First-principles data

With HSE06, we obtain for BaAu2SiS3Se (P1) (on the lattice of BaAg2SiS3Se) a theoretical band gap of 1.0 eV. Calculations on Li8SnGeO8 (Amm2) ([010]–[001] shear strain: +4.5%) with mBJ yield an average electron effective mass of 0.79 m₀.